Formula & Symmetry & Method & Result \\
\hline
NaCu₂VS₄ & P4̄2m & r²SCAN & crystal density 3.01 g/cm^3; E_coh per atom 4.03 eV per atom \\
GeSb2Te4 & R3m & HSE & calculated smallest direct band-gap energy Eg,dir 0.45 eV \\